Computed values

Compound  Space group  Method  Result
AgTeSe2  I4/mmm  DFT (r2SCAN)  nearest neighbours (Ag–Te) 2.82 Å; nearest neighbours (Se–Se) 2.82 Å
Rb2ThBr4Cl2  C2/m  r2SCAN+rVV10 shifted to the HSE06 gap  refractive index at long wavelengths 1.76; electronic permittivity 3.11; refractive index at 589 nm 1.80; birefringence at long wavelengths 0.036; birefringence at 589 nm 0.041; Abbe number 33
Ta2Nb2Ru  I4/mmm  DFT (r2SCAN)  permittivity at 633 nm (ε1) -7.0; permittivity at 633 nm (ε2) 30
Al3Zn3Mg  P6_3/m  DFT (r2SCAN)  reflectance (450 nm) 88 %; reflectance (550 nm) 87 %; reflectance (633 nm) 87 %; reflectance (650 nm) 87 %